Calculations on HfZr2N3 (space group Cmcm) (-1% biaxial strain in the (001) plane) with DFT-PBEsol yield a longest distance from N to its first shell of neighbours of 2.277 Å and a strain normal to the (001) plane of 0.414 %.

Calculations on rhombohedral CdAl2GeO6 (space group R3) (+1.5% shear strain between [1-100] and [11-20]) with PET-MAD-S 1.6+D3(BJ) (machine-learned potential) yield an energy relative to the unstrained cell of 0.810 meV/atom and a shear stress of 1.806 GPa.

Calculations on NaVOH3 (space group P-1) with hybrid DFT (HSE06) (remark: not the ground state) yield a largest spin moment on one atom of 0.752 μB.

Calculations on orthorhombic ZnGeN2 (space group Pna21) with revPBE (remark: doubtful: it includes the strain energy of another functional's geometry) yield an energy relative to the P21/c structure of -60.45 meV/atom.

Calculations on monoclinic Ba4GaTaO8 (space group C2/m) (+1.2% uniaxial strain along [100]) with DFT-PBE yield a volume of 16.4 Å³/atom.

With PET-MAD-S 1.6 (machine-learned potential), we obtain for tetragonal LaPtAl3 (space group I4mm) (remark: without LO-TO splitting) a top optical phonon of 316 cm-1.

Calculations on YScAlN3 (space group Cm) with DFT-PBEsol yield a calculated band gap of 0.32 eV.

With DFT-PBEsol, we obtain for orthorhombic CuAl2O2S2 (space group Imma) a density of states within about 0.4 eV of the Fermi level of 0.273 states/eV per atom.

Calculations on GeSi5N8 (space group I-4) with hybrid DFT (HSE06) yield a calculated band gap of 5.11 eV.

Calculations on tetragonal RbSr3AsSe2 (space group P4/mmm) with DFT (r2SCAN) yield a volume of 37.1 Å³/atom.

With DFT-PBEsol, we obtain for rhombohedral InGaO3 (space group R3) a density of 6.481 g/cm³, a mean distance to the nearest neighbour of 2.006 Å, a lattice constant a of 5.229 Å, a lattice constant c of 15.10 Å and a mean distance from the Ga site to its 6 nearest neighbours of 2.023 Å.

With PBE+D3(BJ), we obtain for trigonal ordered NbWS3.5Se0.5 (space group P3m1) (+3% uniaxial strain along [1-100]) a volume of 18.6 Å³/atom.

Calculations on CsCl-type RuGa with DFT-PBEsol yield a bulk modulus of 228 GPa.

Calculations on orthorhombic TiW2NbSi4 (space group Pmm2) with rSCAN (remark: doubtful: it includes the strain energy of another functional's geometry) yield an energy of formation of -0.20 eV/atom.

With rev-vdW-DF2, we obtain for monoclinic InBAl2As4 (space group Pm) (-2.4% uniaxial strain along [100], other dimensions held) a calculated band gap of 0.52 eV.

With DFT-PBEsol, we obtain for orthorhombic ZrNbP (space group Pnma) a longest distance from Nb to its first shell of neighbours of 2.769 Å.

Calculations on orthorhombic ordered Ge0.375Si0.625 (space group Cmm2) (+0.8% uniaxial strain along [010]) with GW (G0W0@PBEsol) yield a calculated smallest direct gap of 0.755 eV.

With BLYP, we obtain for orthorhombic Ni3Fe (space group Pmmn) (remark: doubtful: it includes the strain energy of another functional's geometry) an energy of formation of -0.05 eV/atom.

With DFT-PBEsol, we obtain for MgSc2ZrO6 (space group P21/c) a mean distance from the Mg site to its 4 nearest neighbours of 2.009 Å.

With DFT-PBEsol, we obtain for orthorhombic Ge2BiSb3Te8 (space group C222) an energy of formation of -0.01 eV/atom.

With vdW-DF-cx, we obtain for rhombohedral CaZnSeTe (space group R3m) an energy of formation of -1.02 eV/atom.

With DFT-PBEsol, we obtain for Heusler TiFe2Sn (space group Fm-3m) (-0.5% biaxial strain in the (001) plane) a density of 8.793 g/cm³, a mean distance to the nearest neighbour of 2.575 Å, a shortest distance from Sn to its first shell of neighbours of 2.575 Å, a longest distance from Sn to its first shell of neighbours of 2.575 Å and a strain normal to the (001) plane of 0.366 %.

Calculations on hexagonal La2BiFeO6 (space group P-6m2) with TPSS (remark: doubtful: it includes the strain energy of another functional's geometry) yield an energy of formation of -2.31 eV/atom.

Calculations on tetragonal ordered CsSrCl1.5Br1.5 (space group P-4m2) with PET-OMAD-S (machine-learned potential) yield an energy of formation of -2.21 eV/atom.